Within PET-OMat-S (machine-learned potential), W2IrPt (space group Pmmm) (remark: without LO-TO splitting) is found to have a maximum zone-center phonon frequency (no LO-TO splitting) of 190 1/cm.

SrIrCuZn (space group R3m) was studied in PET-MAD-S 1.6 (machine-learned potential), where its formation enthalpy equals -0.27 eV/atom.

GaSe2 (space group P1) was studied in HSE, where its calculated E_gap equals 1.43 eV.

Al2PSbO8 (space group Cmmm) was studied in LDA, where its average high-frequency dielectric constant equals 3.756 and its mean long-wavelength refractive index equals 1.938.

Within HSE, RuPtAgAl (space group F-43m) is found to have a compression modulus of 198 GPa.

Within GGA-PBEsol, KTlS (space group P2_1/m) is found to have a volume per atom of 30.6 Å^3/atom.

Cr3Ru (space group Immm) was studied in HSE, where its min. optical phonon freq. at Γ (imag. as negative) equals 138.4 1/cm.

Within GGA-PBEsol, BaTiP2S8 (space group P-3) is found to have a mh* (harmonic average over directions) of 1.007 m_e, an arithmetic mean of the Voigt and Reuss shear moduli of 25.97 GPa, a Hill Young's modulus EH of 63.07 GPa, a stiffness matrix element C11 of 84.94 GPa and a stiffness matrix element C12 of 17.46 GPa.